Ge2ZrTiO6 [P4mm, no. 99] by WC (remark: doubtful: it includes the strain energy of another functional's geometry) -> energy of formation -2.27 eV/atom
iron palladium (FePd) [P-6m2, no. 187] by DFT (PBE) -> net moment 1.61 μB/atom; vs observed: FePd (disordered fcc, Fm-3m): saturation moment per atom 1.5 μB (298 K, atomically disordered)